Calculated properties

bare Ru(0001), tricarbonyl(trimethylenemethane)ruthenium adsorbed on a full inhibitor layer of ethanol (bound by EtOH → C2H5O* + ½ H2; 5.7 per nm²), 1.57 nm² cell, gas at 10 Pa | transition-state theory on r²SCAN+rVV10 (remark: not checked against measurements; it binds more strongly between the inhibitors; rates may be too high at low temperature; with estimated vibrations) | log10(θ) at adsorption-desorption equilibrium for the intact molecule, 250 °C, reactions ignored: -9.9
NH2 on dehydrated amorphous SiO2 with strained, exposed Si and 1.4 free OH/nm², 0.69 intact molecules per nm² | rev-vdW-DF2//r²SCAN+rVV10 (remark: the same calculation in r2SCAN+rVV10 missed its lab check; one small patch, and a learned potential made the glass; the surface is metastable, as it has a lower form) | ΔE_ads (negative means binding): -1.57 eV
rearranged a-Si3N4 + F + NH system, one impact of a neutral 25 eV Ar atom, incident along the normal, aimed at a point 0.1 Å from the highest Si atom, on a line that passes 0.69 Å from F 0.6 Å above the top and 0.10 Å from Si 0.8 Å below the top, slab at 0 K, depths below the host's highest atom, negative above it | r²SCAN molecular dynamics (remark: one trajectory, not a mean; a learned potential made the glass) | ΔE_pot(t = 1.2 fs): -0.01 eV | ΔE_pot(t = 7.1 fs): 0.14 eV | ΔE_pot(t = 13.1 fs): 1.84 eV | ΔE_pot(t = 19.7 fs): 7.79 eV | ΔE_pot(t = 29.1 fs): 4.18 eV | ΔE_pot(t = 42.2 fs): 13.03 eV
melt-quenched amorphous InGaZnO4 (quench rate 270 K/ps), O atom (bonded to 2 In and 1 Zn; 2.84 Å from the defect) at an O vacancy (charge 0; the missing O was bonded to 2 In and 1 Ga; nearest metals Ga at 1.7 Å, In at 2.0 Å, In at 2.5 Å, Zn at 2.9 Å and In at 3.0 Å) | LAK on r²SCAN geometries (remark: such values missed their lab check; a learned potential made the glass) | C_Q(¹⁷O): 4.64 MHz
Cu self-adatom at a close-packed step on Cu(100), Ta impurities filling alternate edge positions | transition-state theory on r²SCAN+rVV10 with PBEsol's prefactor (remark: this method missed its lab check on barriers; the slab's magnetism may be an artefact; the added element's arrangement is assumed) | single-path hop rate of a step-attached adatom along the step foot at 25 °C: 3.4e+07 s⁻¹ | single-path hop rate of a step-attached adatom along the step foot at 100 °C: 3.4e+08 s⁻¹ | single-path hop rate of a step-attached adatom along the step foot at 250 °C: 4.8e+09 s⁻¹ | single-path hop rate of a step-attached adatom along the step foot at 400 °C: 2.1e+10 s⁻¹
bare Rh(111), reaction OMe* → O* + CH3* (ligand's decomposition on a metal; following MeOH → OMe* + H), 0.99 nm² cell | r²SCAN+rVV10 (remark: r2SCAN+rVV10's magnetism here may be an artefact) | activation energy: 1.47 eV | activation energy for the back reaction: 1.48 eV
zinc-blende Si0.5Ge0.5 [F-43m], Os-on-Si substitution, atomically ordered alloy, global-minimum geometry for each charge state q | HSE06 (remark: the same atoms are lower as another defect; not checked against measurements) | isotropic elastic dipole in charge state 0 (positive for lattice expansion): 0.1 eV
HCl(a) → Cl(a) + H(a) dissociation step on the Al-terminated Al3Ta(110) facet | RPBE//rev-vdW-DF2 | forward activation barrier from the adsorbed reactant: 0.25 eV | transition-state energy relative to the gas-phase reactant: 0.20 eV